Within RPBE//rev-vdW-DF2, the reaction SiCl* → Cl* + Si* on Si-terminated TaSi2(10-12) (remark: DFT didn't follow the whole path) is found to have an activation barrier relative to the adsorbed reactant of 0.87 eV. the reaction Cu(C2H5)* → Cu* + C2H5* on Al-terminated θ-CuAl2(001) was studied in optB88-vdW//rev-vdW-DF2 (remark: the same calculation in rev-vdW-DF2 missed its lab check), where its activation barrier relative to the adsorbed reactant equals 0.29 eV. Within optB88-vdW//rev-vdW-DF2, the reaction cyclo[CH2CH2CH2CH2CH2]* → cyclo[CH2CH2CH2CH2CH]* + H* on Mo(111) (remark: the same calculation in rev-vdW-DF2 missed its lab check) is found to have an activation barrier relative to the adsorbed reactant of 0.44 eV and an ETS − E(gas-phase reactant) of -0.18 eV. B-B bond scission in adsorbed B2 to give 2 B* on Ru(101̄5) was studied in r2SCAN+rVV10//rev-vdW-DF2 (remark: the same calculation in rev-vdW-DF2 missed its lab check), where its activation barrier relative to the adsorbed reactant equals 0.63 eV. the reaction NH3* → NH2* + H* on Rh(211) was studied in r2SCAN+rVV10//rev-vdW-DF2 (remark: the same calculation in rev-vdW-DF2 missed its lab check; the slab's lower magnetic state isn't used), where its activation barrier relative to the adsorbed reactant equals 0.86 eV and its ETS − E(gas-phase reactant) equals -0.47 eV. the reaction NH3* → NH2* + H* on Al/Ni-terminated NiAl(110) was studied in rev-vdW-DF2 (remark: this method missed its lab check), where its activation barrier relative to the adsorbed reactant equals 1.14 eV and its ETS − E(gas-phase reactant) equals 0.26 eV. the surface reaction Ta(HCl)(NH)Cl* → Ta(NH)Cl* + HCl* on the N termination of ε-phase TaN(101̄1) was studied in RPBE//rev-vdW-DF2 (remark: only an estimate, as no saddle converged; a reactant or product has no intact minimum), where its activation barrier relative to the adsorbed reactant equals 0.50 eV. Within RPBE//rev-vdW-DF2, PF(ads) → F(ads) + P(ads) on δ-Ni₂Si(100) (Ni-terminated, cell axes b < a < c) is found to have an activation barrier relative to the adsorbed reactant of 0.72 eV. Within rev-vdW-DF2, the surface dissociation step Al(CH₃)₂F* + * → Al(CH₃)₂* + F* on Al/Ir-terminated IrAl(110) (remark: this method missed its lab check) is found to have an activation barrier relative to the adsorbed reactant of 1.17 eV and an ETS − E(gas-phase reactant) of -0.88 eV. Within r2SCAN+rVV10//rev-vdW-DF2, the reaction Ti(C2H5)(CH3)Cl2* → Ti(CH3)Cl2* + C2H5* on Al-terminated Al3Ti(110) (remark: the same calculation in rev-vdW-DF2 missed its lab check) is found to have an activation barrier relative to the adsorbed reactant of 0.60 eV. Within RPBE//rev-vdW-DF2, loss of one H atom from adsorbed Ti(CH₃)Cl₃ to the surface, forming Ti(CH₂)Cl₃* and H*, on Si-terminated TiSi₂ (C54) (111) is found to have an activation barrier relative to the adsorbed reactant of 1.23 eV and an ETS − E(gas-phase reactant) of 1.32 eV. the splitting of SiIN(CH₃)₂* into N(CH₃)₂* and SiI* on the NbSi₂(101̄2) surface with silicon as the outermost layer was studied in r2SCAN+rVV10//rev-vdW-DF2 (remark: the same calculation in rev-vdW-DF2 missed its lab check), where its activation barrier relative to the adsorbed reactant equals 0.39 eV. Within r2SCAN+rVV10//rev-vdW-DF2, the reaction Rh(CH3C(O)CC(CH3)O)(acac)2* → Rh(acac)2* + CH3C(O)CC(CH3)O* on Al/Rh-terminated RhAl(110) (acac: acetylacetonate) (remark: the same calculation in rev-vdW-DF2 missed its lab check; the surface itself rearranges; close to its periodic image, so may depend on the cell's size; the barrier may be too low, as DFT didn't follow the whole path; the barrier may be far too high, as the path may not begin at the reactant's lowest pose; the saddle is mainly another motion than the bond's breaking) is found to have an activation barrier relative to the adsorbed reactant of 1.18 eV. the surface dissociation step AlBr₂I* + * → AlBrI* + Br* on Al/Sc-terminated Al₃Sc(111) was studied in rev-vdW-DF2 (remark: this method missed its lab check), where its activation barrier relative to the adsorbed reactant equals 0.23 eV and its ETS − E(gas-phase reactant) equals -2.04 eV. SiF₂* → SiF* + F* on the Si-terminated (101̄1) surface of hexagonal MoSi₂ was studied in RPBE//rev-vdW-DF2, where its activation barrier relative to the adsorbed reactant equals 0.40 eV and its ETS − E(gas-phase reactant) equals -1.25 eV. the surface dissociation step SiF₂I* + * → SiFI* + F* on Ni/Si-terminated NiSi(111) was studied in RPBE//rev-vdW-DF2, where its activation barrier relative to the adsorbed reactant equals 0.85 eV. Within r2SCAN+rVV10//rev-vdW-DF2, cyclo[CH₂CH₂CH₂CH₂CH₂](ads) → cyclo[CH₂CH₂CH₂CH₂CH](ads) + H(ads) over Si-terminated NiSi₂ (111) (remark: the same calculation in rev-vdW-DF2 missed its lab check) is found to have an activation barrier relative to the adsorbed reactant of 1.36 eV and an ETS − E(gas-phase reactant) of 0.95 eV. Within optB88-vdW//rev-vdW-DF2, CNH₂* dissociation into NH₂* and C* on the N/Ti-terminated TiN(100) surface (remark: the same calculation in rev-vdW-DF2 missed its lab check) is found to have an activation barrier relative to the adsorbed reactant of 0.62 eV. the decomposition of the BCl adsorbate to B and Cl adatoms on iridium (111) was studied in optB88-vdW//rev-vdW-DF2 (remark: the same calculation in rev-vdW-DF2 missed its lab check), where its activation barrier relative to the adsorbed reactant equals 1.30 eV. Within RPBE//rev-vdW-DF2, the reaction SiCl2F2* → SiCl2F* + F* on Si-terminated CoSi2(111) (remark: the reactant is unbound in this method, so this means little) is found to have an activation barrier relative to the adsorbed reactant of 1.36 eV. the decomposition of the MoI adsorbate to Mo and I adatoms on silicon-terminated Mo₃Si(110) was studied in r2SCAN+rVV10//rev-vdW-DF2 (remark: the same calculation in rev-vdW-DF2 missed its lab check), where its activation barrier relative to the adsorbed reactant equals 0.95 eV. the surface reaction CH₃C(CH)OH_ads → CH₃C(C)OH_ads + H_ads on single-crystal Cu(111) was studied in rev-vdW-DF2 (remark: this method missed its lab check), where its activation barrier relative to the adsorbed reactant equals 0.93 eV. Within rev-vdW-DF2, the dissociation of SiI₂OC(CH₃)(CHC(CH₃)(O))* into SiIOC(CH₃)(CHC(CH₃)(O))* and I* on Ru/Si-terminated RuSi(110) (CsCl structure) (remark: this method missed its lab check) is found to have an activation barrier relative to the adsorbed reactant of 0.19 eV. the reaction CH3N* → CH3* + N* on Si-terminated ZrSi2(021) (axes c < a < b) was studied in r2SCAN+rVV10//rev-vdW-DF2 (remark: the same calculation in rev-vdW-DF2 missed its lab check), where its activation barrier relative to the adsorbed reactant equals 2.21 eV.